{"formula": "rhombohedral CuScSi₂O₆", "sg": "R32", "xc": "r2SCAN", "calculated density [g/cm^3]": 5.080, "average nearest-neighbour interatomic distance [Å]": 1.845, "length of lattice vector a [Å]": 4.932, "cell parameter along the c axis [Å]": 12.13, "average Sc-site bond length (3 nearest neighbors) [Å]": 2.044}
{"formula": "cubic V₃W₅", "sg": "Im3̄m", "case": "+1.5% (110) biaxial strain", "xc": "PBEsol", "remark": "without LO-TO splitting", "top zone-centre optical mode [cm-1]": 301}
{"formula": "orthorhombic InGa₂P₃", "sg": "C222", "xc": "r2SCAN", "length of lattice vector a [Å]": 5.598, "cell length b [Å]": 16.79, "cell parameter along the c axis [Å]": 5.616, "calculated density [g/cm^3]": 4.370, "average nearest-neighbour interatomic distance [Å]": 2.401}
{"formula": "hexagonal PbO", "sg": "P6₃mc", "xc": "vdW-DF2", "remark": "without LO-TO splitting", "top zone-centre optical mode [cm-1]": 432}
{"formula": "orthorhombic PtGeSi", "sg": "Imm2", "xc": "LAK", "mean atomic volume [Å³ per atom]": 16.7}
{"formula": "rhombohedral double perovskite La₂MnNiO₆", "xc": "PBEsol", "mean atomic volume [Å³ per atom]": 11.3}
{"formula": "orthorhombic BaMgAg₂Al", "sg": "Imm2", "xc": "PBEsol", "E_form [eV per atom]": -0.17}
{"formula": "LaScGa2", "sg": "P4/mmm", "xc": "r2SCAN", "DOS within ~0.2 eV of E_F [states/eV per atom]": 0.564, "Fermi velocity averaged over the Fermi surface [10⁵ m/s]": 4.045, "orientationally averaged unscreened plasma frequency [eV]": 3.848, "in-plane Drude plasma frequency [eV]": 4.257, "ħω_p,c [eV]": 2.860, "orientationally averaged ρλ figure of merit [10⁻¹⁶ Ω m²]": 18.09}
{"formula": "Ta4Ni3", "sg": "P6/mmm", "xc": "EAM (force field)", "minimum optical phonon frequency ω_min at the Γ point (imaginary modes negative) [cm-1]": 70.90}
{"formula": "monoclinic ordered In₀.₅Al₀.₂₅Ga₀.₂₅O", "sg": "C2", "xc": "HSE06", "remark": "doubtful: it includes the strain energy of another functional's geometry", "E_form [eV per atom]": -1.62}
{"formula": "monoclinic ordered CsK₀.₅Rb₀.₅PtC₂", "sg": "Cm", "case": "-3% (010) biaxial strain", "xc": "HSE06", "maximum first-shell bond length around rubidium [Å]": 3.914, "(010) out-of-plane strain [%]": 2.386}
{"formula": "CaCd3O4", "sg": "Pmmm", "xc": "HSEsol", "computed band gap E_g [eV]": 1.56}
{"formula": "monoclinic ordered In₀.₅Ga₀.₅S₀.₇₅Se₀.₂₅", "sg": "Cm", "xc": "r²SCAN+D3(BJ)", "minimum optical phonon frequency ω_min at the Γ point (imaginary modes negative) [cm-1]": 53.86}
{"formula": "Mg3BeP2O", "sg": "P4/mmm", "xc": "TASK", "average electron effective mass [mₑ]": 0.40}
{"formula": "trigonal TiMoGeC₃", "sg": "P3m1", "case": "-1.6% (0001) biaxial strain", "xc": "PBEsol", "minimum optical phonon frequency ω_min at the Γ point (imaginary modes negative) [cm-1]": 58.47}
{"formula": "cubic LiZrIrPb", "sg": "F4̄3m", "xc": "PBEsol", "static dielectric constant κ": 30.1}
{"formula": "orthorhombic Sc₄CuRuAg₄", "sg": "Cmmm", "xc": "HSE06", "mean atomic volume [Å³ per atom]": 18.0}
{"formula": "cubic BAs", "sg": "F-43m", "case": "+2% uniaxial strain along [001]", "xc": "SCAN+rVV10", "energy difference ΔE with respect to the unstrained lattice [meV per atom]": 4.481, "axial stress under uniaxial loading (tensile positive) [GPa]": 5.333}
{"formula": "K2InH5", "sg": "P4/mmm", "xc": "LDA", "E_form [eV per atom]": -0.15}
{"formula": "monoclinic PtSeSO₈", "sg": "Cm", "case": "+1.6% equibiaxial strain in (010), other strain components zero", "xc": "r²SCAN+D3(BJ)", "remark": "without LO-TO splitting", "top zone-centre optical mode [cm-1]": 1341}
{"formula": "tetragonal MoPt₂", "sg": "I4/mmm", "xc": "LDA", "remark": "doubtful: the average over energy may be far from the value at the Fermi level itself, and can even change the other way", "DOS within ~0.2 eV of E_F [states/eV per atom]": 0.761}
{"formula": "trigonal CaAlSnH", "sg": "P3m1", "xc": "PET-OMat-S+D3(BJ) (machine-learned potential)", "mean atomic volume [Å³ per atom]": 19.8}
{"formula": "tetragonal ordered In₀.₇₅Ga₀.₂₅Sb", "sg": "P4̄m2", "xc": "mTASK", "remark": "doubtful: the gap is so narrow that the bands may be inverted", "average electron effective mass [mₑ]": 0.02}
{"formula": "trigonal SeAsPO₆F₂", "sg": "P3", "xc": "RS-DDH", "computed band gap E_g [eV]": 5.26}